Al7BN8 (Cm) by r2SCAN, Reuss's bound at 300 K → r2SCAN-calculated K_Reuss at 300 K 214.1 GPa
AgBiHg2Ti4O12 (Immm) by a fit to the RPA's screening (on r2SCAN's bands) → screening parameter μ 1.44 Å⁻¹